Task: estimate the r2SCAN+U result for Na2Co2O5 in Ccc2.
Answer: E_form -1.2 eV per atom

Task: estimate the DFT (r2SCAN) result for Tl2SnF6 in Fm-3m, cubic.
Answer: E_form -2.4 eV per atom

Q: What does hybrid DFT (HSE06) give for Ba2MgF6 in Fm-3m?
A: The E_form is -3.8 eV per atom.

Q: What does DFT (r2SCAN) give for InNb3O6 in Immm?
A: The E_form is -2.4 eV per atom.

Q: What does DFT (r2SCAN) give for U2GeN2 in I4/mmm?
A: The E_form is -1.3 eV per atom.

Task: estimate the r2SCAN+rVV10 result for BaTaS3 in P63/mmc, hexagonal.
Answer: E_form -1.8 eV per atom

Q: What does DFT (r2SCAN) give for calcium scandium silicate in Ia-3d, cubic?
A: The E_form is -3.5 eV per atom.

Task: estimate the DFT (r2SCAN) result for Ni3Ga in Fm-3m, cubic.
Answer: E_form -0.2 eV per atom

Task: estimate the DFT (r2SCAN) result for CaFe3Co2 in P6/mmm, hexagonal.
Answer: E_form 0.1 eV per atom

Q: What does DFT (r2SCAN) give for Cs3LaF6 in C2/m, monoclinic?
A: The E_form is -3.5 eV per atom.

Task: estimate the DFT (r2SCAN) result for Ca2HgGe in Fm-3m.
Answer: E_form -0.7 eV per atom

Task: estimate the DFT (r2SCAN) result for CsTlAl2O4 in R3, rhombohedral.
Answer: E_form -2.5 eV per atom